First-principles data

[DD-PBE0 on HSE06 geometries] cubic Y2O3 [Ia-3], Cl on O's site, charge -1, spin 1, about C1 symmetry, nucleus: Y with 5 O at 2.18 to 2.45 Å and 1 Cl at 2.66 Å, with the most spin: integrated spin magnetization in the atom's Voronoi volume = 0.271 electrons
[HSE06 hybrid DFT] monoclinic InGaZnO4 [P2/m], complex of a substitutional hafnium impurity at the indium site and a vacancy on the gallium sublattice, ordered cation arrangement, at the In site with 6 O nearest neighbours, mean distance 2.19 Å, net magnetization 3 μB in charge state +3 and 2 μB in charge state +2 (remark: the same atoms are lower as another defect; the spin is unsure; such energies were too low in their lab check): vertical emission energy for radiative capture of an electron by the defect in charge state +3 = 1.36 eV, vertical photoionization energy for hole emission from charge state +3 = 1.66 eV
[LDA + Kubo-Greenwood on PBEsol geometries] cubic Cu [Fm-3m], randomly placed Ag atoms on Cu sites, concentration of 5.8 per 100 host sites, no thermal vibrations, isotropic average: ρ_0 = 0.50 micro-ohm cm, specific residual resistivity of the defects ρ_0/c = 0.087 μΩ cm per % of sites
[DFT-LDA] perovskite-phase BaTiO3 with 1 bismuth and 1 lithium co-substituted for barium in every 8 formula units, lowest-energy configuration found, zero stress, space group P4mm, pseudocubic axes with a ≤ b ≤ c (remark: not checked against measurements; includes local shifts around the defects): avg. Ti polar shift ∥ a = 0.000 Å, mean polar off-centring of titanium along the b axis = 0.000 Å, average Ti polar off-centering along c = 0.195 Å